DFT (PBEsol) run on CrMoN2 [Pmma] (remark: doubtful: the cells may differ in a second way, such as a distortion that only some of them made, so their differences needn't come from the stated change) finished: density = 8.224 g/cm³, mean distance to the nearest neighbour = 2.065 Å
DFT (PBEsol) run on Ru5Ir [P-6m2] finished: density = 14.37 g/cm³, mean distance to the nearest neighbour = 2.626 Å, lattice constant a = 2.697 Å, lattice constant c = 12.79 Å, mean distance from the Ir site to its 12 nearest neighbours = 2.686 Å
DFT (PBE) run on Si2V [I4/mmm, tetragonal] finished: density = 4.623 g/cm³, mean distance to the nearest neighbour = 2.565 Å, lattice constant a = 3.139 Å, lattice constant c = 7.808 Å, mean distance from the V site to its 10 nearest neighbours = 2.576 Å [expt.: Si2V (CrSi2 type, P6222): density = 4.71 g/cm³ (X-ray)]
DFT (PBE) run on AsLa [P6_3/mmc, hexagonal], from an initial WZ structure finished: density = 4.909 g/cm³, mean distance to the nearest neighbour = 3.010 Å, lattice constant a = 5.213 Å, lattice constant c = 6.146 Å, shortest distance from La to another atom = 3.010 Å
DFT (LDA) run on NaICl2 [R-3m] finished: density = 3.360 g/cm³, mean distance to the nearest neighbour = 2.680 Å, lattice constant a = 5.347 Å, lattice constant c = 13.22 Å, mean distance from the Na site to its 8 nearest neighbours = 3.277 Å
DFT (r2SCAN) run on BIn5N6 [P31m, trigonal] finished: density = 6.881 g/cm³, mean distance to the nearest neighbour = 1.912 Å, lattice constant a = 5.861 Å, lattice constant c = 5.426 Å, mean distance from the B site to its 4 nearest neighbours = 1.635 Å
PBE+D3(BJ) run on GaHgS2 [P-6m2, hexagonal] finished: density = 5.542 g/cm³, mean distance to the nearest neighbour = 2.438 Å, lattice constant a = 4.019 Å, lattice constant c = 14.32 Å
DFT (PBEsol) run on Al2CoNi [Pmn2_1, orthorhombic] finished: density = 6.031 g/cm³, mean distance to the nearest neighbour = 2.425 Å, lattice constant a = 4.054 Å, lattice constant b = 4.736 Å, lattice constant c = 4.921 Å, mean distance from the Al site to its 8 nearest neighbours = 2.515 Å
DFT (PBE) run on Si2Ta [I4/mmm, tetragonal] finished: density = 8.905 g/cm³, mean distance to the nearest neighbour = 2.687 Å, lattice constant a = 3.282 Å, lattice constant c = 8.211 Å, mean distance from the Ta site to its 10 nearest neighbours = 2.706 Å [expt.: Si2Ta (P6222): density = 9.1 g/cm³ (ceramic, 298 K)]
DFT (PBE) run on BaClHfSi [R3m, rhombohedral] finished: density = 5.845 g/cm³, mean distance to the nearest neighbour = 2.845 Å, lattice constant a = 4.079 Å, lattice constant c = 22.44 Å, mean distance from the Si site to its 3 nearest neighbours = 2.638 Å
rev-vdW-DF2 run on ordered FeSe0.5Te0.5 [P4mm, tetragonal] finished: density = 6.818 g/cm³, mean distance to the nearest neighbour = 2.431 Å, lattice constant a = 3.565 Å, lattice constant c = 6.100 Å, mean distance from the Fe site to its 8 nearest neighbours = 2.497 Å
DFT (PBEsol) run on O2PbSeTi [Pmm2, orthorhombic] finished: density = 6.945 g/cm³, mean distance to the nearest neighbour = 2.151 Å, lattice constant a = 3.696 Å, lattice constant b = 5.046 Å, lattice constant c = 4.692 Å, mean distance from the Se site to its 2 nearest neighbours = 2.569 Å
DFT (PBEsol) run on 3C-Ag, ε_[110] = +1.5%, uniaxial finished: density = 10.77 g/cm³, mean distance to the nearest neighbour = 2.854 Å, shortest distance from Ag to its first shell of neighbours = 2.854 Å, longest distance from Ag to its first shell of neighbours = 2.908 Å, mean transverse strain = -0.684 % [expt.: unstrained Ag (Fm-3m): density = 10.5 g/cm³ (bulk)]
DFT (PBEsol) run on Pb7Se6Te [C2/m, monoclinic] finished: density = 8.368 g/cm³, mean distance to the nearest neighbour = 3.056 Å, lattice constant a = 18.96 Å, lattice constant b = 4.351 Å, lattice constant c = 10.65 Å, β of the conventional cell = 112.0 °
DFT (PBEsol) run on Cl3F3Y2 [P-6m2, hexagonal] finished: density = 4.264 g/cm³, lattice constant a = 4.414 Å
DFT (PBEsol) run on CoFeGa2 [P2_1, monoclinic] finished: density = 8.600 g/cm³, mean distance to the nearest neighbour = 2.377 Å, lattice constant a = 4.627 Å, lattice constant b = 4.574 Å, lattice constant c = 4.639 Å, β of the conventional cell = 90.27 °
DFT (PBE) run on Hg3SeTe2 [P3m1, trigonal] finished: density = 7.460 g/cm³, mean distance to the nearest neighbour = 2.793 Å, lattice constant a = 4.616 Å, lattice constant c = 11.29 Å, mean distance from the Hg site to its 4 nearest neighbours = 2.827 Å
DFT (PBE) run on ordered Ga0.5Al0.5P [R3m, rhombohedral] finished: density = 3.157 g/cm³, mean distance to the nearest neighbour = 2.382 Å, lattice constant a = 3.893 Å, lattice constant c = 19.07 Å, mean distance from the P site to its 4 nearest neighbours = 2.384 Å
DFT (PBEsol) run on AlAsGaN [P3m1, trigonal] finished: density = 4.678 g/cm³, mean distance to the nearest neighbour = 2.060 Å, lattice constant a = 3.565 Å, lattice constant c = 5.989 Å, mean distance from the As site to its 4 nearest neighbours = 2.374 Å
DFT (PBE) run on V3C2 [Pnma] finished: density = 6.104 g/cm³, mean distance to the nearest neighbour = 2.069 Å, lattice constant a = 5.568 Å, lattice constant b = 2.972 Å, lattice constant c = 11.63 Å, mean distance from the V site to its first shell of neighbours = 2.138 Å
DFT (PBEsol) run on ordered AgMnAs0.5Sb0.5 [P4mm, tetragonal] finished: density = 8.255 g/cm³, mean distance to the nearest neighbour = 2.586 Å, lattice constant a = 3.867 Å, lattice constant c = 7.025 Å, mean distance from the Ag site to its 12 nearest neighbours = 2.894 Å
DFT (PBEsol) run on NaCaI3 [Pnma] finished: density = 3.834 g/cm³, mean distance to the nearest neighbour = 3.068 Å, lattice constant a = 10.81 Å, lattice constant b = 4.501 Å, lattice constant c = 15.81 Å, mean distance from the Na site to its 8 nearest neighbours = 3.611 Å
DFT (PBE) run on CdMg14Sb [P-6m2, hexagonal] finished: density = 2.623 g/cm³, mean distance from the Cd site to its 12 nearest neighbours = 3.174 Å
DFT (LDA) run on Cd3ZnTe4 [Cm] finished: density = 6.004 g/cm³, mean distance to the nearest neighbour = 2.693 Å, lattice constant a = 14.83 Å, lattice constant b = 4.462 Å, lattice constant c = 7.747 Å, β of the conventional cell = 99.92 °